First-principles data

tetragonal Mg2Sc2N2SO [I4/mmm, #139] by PBEsol+D3(BJ)-ATM (remark: doubtful: the cell and its end members may not have kept one structure) => excess enthalpy over a mechanical mixture of P4/mmm MgScNO and P4/mmm MgScNS 47.70 meV per atom